{"formula": "GeSi5N8", "sg": "I-4", "case": "C-on-N substitution (next to 1 Ge and 2 Si), 1/16 substitution", "xc": "PBE+D3(BJ)", "total magnetization of the cell [μ_B]": 1, "highest spin magnetic moment among all atomic sites [μ_B]": 0.807}
{"formula": "tetragonal scheelite VBiO4(0 0 1) surface", "case": "film 8.7 angstroms in thickness", "xc": "PBEsol", "electron affinity (EA) [eV]": 5.3}
{"formula": "Sn2Zn3MgSi2N8", "sg": "C2", "xc": "PBE", "harmonic average of the effective mass of holes over crystal directions [m0]": 1.201, "mixing enthalpy with respect to I-4 Mg2SnSiN4 and I-4 Zn2SnSiN4 [meV atom⁻¹]": -2.424}
{"formula": "FeMnB2", "case": "(100) slab, thickness t ≈ 7 Å (ordered-cell indices)", "xc": "r²SCAN", "density of states N(E) averaged over approximately E_F ± 0.2 eV [states/eV per atom]": 0.511, "spin polarization ratio near the Fermi energy [%]": -23.13, "highest spin magnetic moment among all atomic sites [μ_B]": 2.900}
{"formula": "GaAs", "sg": "P-3m1", "case": "neutral antisite As on the Ga sublattice, supercell of 36 atoms", "xc": "PBE", "average outward displacement of the defect's nearest neighbors [Å]": -0.004, "largest host-atom relaxation distance [Å]": 0.041}
{"formula": "Pb2ZrSnO6", "sg": "Fm-3m", "xc": "PBE", "D_calc [g/cm³]": 8.343, "average nearest-neighbor distance [Å]": 2.243, "a [Å]": 8.308, "average bond length from Pb to its 12 closest atoms [Å]": 2.937}
{"formula": "MoWS2Se2", "sg": "P3m1", "case": "neutral missing S atom (site 2 of 4), 36-atom supercell, referenced to the pure elements", "xc": "PET-OMat-S+D3(BJ) (machine-learned potential)", "defect formation enthalpy ΔH_f [eV]": 3.5}
{"formula": "ZnMgO2(11-20) surface", "sg": "R-3m", "case": "film 9.0 angstroms in thickness", "xc": "MACE-MPA-0 (machine-learned potential)", "specific surface energy [J/m2]": 1.7}
{"formula": "ScYN2", "sg": "C2/m", "xc": "PBEsol", "a [Å]": 10.94, "unit-cell parameter b [Å]": 3.303, "lattice parameter c [Å]": 5.737, "D_calc [g/cm³]": 5.266, "average nearest-neighbor distance [Å]": 2.282, "conventional-cell β [deg]": 100.1}
{"formula": "ScInN2", "sg": "R-3m", "case": "Ti substituting for In, under +1.6% of biaxial strain in the (0001) plane ({111} on the underlying cubic axes), 1 in 7", "xc": "PBE0", "calculated largest gap near E_F [eV]": 2.271, "calculated occupied-unoccupied gap [eV]": 0.000}
{"formula": "Zn4CdSe5", "sg": "Cm", "case": "I-on-Se substitution (site 5 of 5), 1/15 substitution", "xc": "PBEsol", "remark": "doubtful: the moment doesn't fit the electron count, so bands are partly filled on this k-mesh", "total magnetization of the cell [μ_B]": 0.540, "highest spin magnetic moment among all atomic sites [μ_B]": 0.019}
{"formula": "CuAu3(1 1 1) surface", "sg": "Pm-3m", "case": "film 11.5 angstroms in thickness", "xc": "PBE+D3", "remark": "doubtful: the k-mesh, or the interpolation on it, may be too coarse", "electron work function [eV]": 5.1}
{"formula": "Si3CGe2", "sg": "I-4m2", "case": "Sb substituting for Ge, 10% Sb", "xc": "LDA", "density of states N(E) averaged over approximately E_F ± 0.4 eV [states/eV per atom]": 0.167}
{"formula": "SnPbSTe(11-20) surface", "sg": "R3m", "case": "film 8.8 angstroms in thickness", "xc": "HSE06@PBE", "ionization potential [eV]": 4.9}
{"formula": "SnPbI6", "sg": "R3", "xc": "LDA", "harmonic average of the effective mass of holes over crystal directions [m0]": 0.973}
{"formula": "alpha-Ta2C(11-20) surface", "case": "film 6.2 angstroms in thickness", "xc": "PBEsol", "average nearest-neighbor distance [Å]": 2.114, "vertical distance between the film's topmost and bottommost nuclei [Å]": 4.571, "minimum nearest-neighbour distance [Å]": 2.089}
{"formula": "GaAsP2Se6", "sg": "R3", "case": "free-standing 2D crystal, 4 ML", "xc": "rVV10", "average nearest-neighbor distance [Å]": 2.386, "vertical height h between the lowest and highest atoms [Å]": 23.59, "average interlayer distance d [Å]": 6.660}
{"formula": "AlGa2P2Sb(11-20) surface", "sg": "P3m1", "case": "film 4.1 angstroms in thickness", "xc": "PBE", "electron affinity (EA) [eV]": 3.7}
{"formula": "AlB2-type TaB2", "xc": "PBE", "a [Å]": 3.098, "lattice parameter c [Å]": 3.329, "D_calc [g/cm³]": 12.16, "average nearest-neighbor distance [Å]": 2.007, "average bond length from Ta to its 12 closest atoms [Å]": 2.443, "lab value": "a = 3.078 Å (hexagonal), density = 12.58 g/cm³"}
{"formula": "GaScMgO4", "sg": "Imma", "xc": "LDA", "calculated largest gap near E_F [eV]": 3.288, "calculated occupied-unoccupied gap [eV]": 3.288}
{"formula": "NbLuO4(0 0 1) surface", "sg": "P2/c", "case": "film 5.2 angstroms in thickness", "xc": "MACE-MPA-0 (machine-learned potential)", "specific surface energy [J/m2]": 0.8}
{"formula": "Ti3ZrO8", "sg": "C222", "case": "neutral missing O atom (site 3 of 3), 36-atom supercell, referenced to the pure elements", "xc": "MACE-MPA-0+D3(BJ) (machine-learned potential)", "defect formation enthalpy ΔH_f [eV]": 4.5}
{"formula": "InAgAu3(11-20) surface", "sg": "P3m1", "case": "film 9.2 angstroms in thickness", "xc": "r²SCAN", "remark": "doubtful: it includes the strain energy of another functional's geometry", "specific surface energy [J/m2]": 0.8}
{"formula": "Ge3Si3N8", "sg": "P-6", "case": "C-on-N substitution (next to 1 Ge and 2 Si), x_C = 6.25%", "xc": "PBEsol", "total magnetization of the cell [μ_B]": 1, "highest spin magnetic moment among all atomic sites [μ_B]": 0.385}